- Mo3Ni2N (P4132), r2SCAN structure: r2SCAN areal ballistic conductance for transport normal to the (001) plane 0.192 ×10¹⁵ S/m², areal ballistic conductance for transport normal to the (110) plane 0.177 ×10¹⁵ S/m², areal ballistic conductance for transport normal to the (111) plane 0.185 ×10¹⁵ S/m²
- aqueous-phase hydrolysis of the Hf-O linkage by H<sub>3</sub>O⁺ in the Hf(OH)<sub>2</sub>F-OHf(OH)<sub>3</sub> cluster representing HfO<sub>2</sub>, 3 further explicit waters, etchant at 1 mol/L, hydrolysis: ωB97M-V/SMD//B3LYP-D4 (remark: this method missed its lab check; the metal has fewer neighbors than in many solids, so may react far more easily than its film; the metal may hold too few waters; ωB97M-V's barriers on metals are below measured ones; forms with a further bridge, which can be much lower, were left out) ΔG‡(25 °C, largest rise from reactants or any earlier minimum) 66.1 kJ/mol, common logarithm of the transition-state theory (TST) rate per bond per second in 1 molar etchant at 25 °C 1.2